{"compound": "zinc-blende gallium antimonide", "space_group": "F-43m, no. 216", "system": "Si–Ga defect pair (Si_Sb–Ga_Sb)", "method": "r2SCAN meta-GGA", "E(-1/-2) - E_VBM [eV]": 0.23, "E(-2/-3) - E_VBM [eV]": 0.30}
{"compound": "Ba2ZnN2", "space_group": "I4/mmm, no. 139", "system": "interstitial Ba (Ba_i)", "method": "r2SCAN with HSE06 band edges", "remark": "further charges may be stable", "E(+2/+1) - E_VBM [eV]": 1.23, "E_CBM - E(+2/+1) [eV]": 0.05, "E(+1/0) - E_VBM [eV]": 1.26, "E_CBM - E(+1/0) [eV]": 0.01}
{"compound": "HfGeTe4", "space_group": "Cmc21, no. 36", "method": "r2SCAN+rVV10", "layer height h from lowest to highest nucleus [angstrom]": 7.40, "stacking period per layer in the parent crystal [angstrom]": 8.08, "shortest interlayer contact distance d_min [angstrom]": 3.68}
{"compound": "Ti2GeSi", "space_group": "P21/m, no. 11", "system": "(0 0 1) facet, Ge-terminated, with Ti beneath", "method": "r2SCAN meta-GGA", "direction-averaged surface stress (tensile positive) [N/m]": 2.6}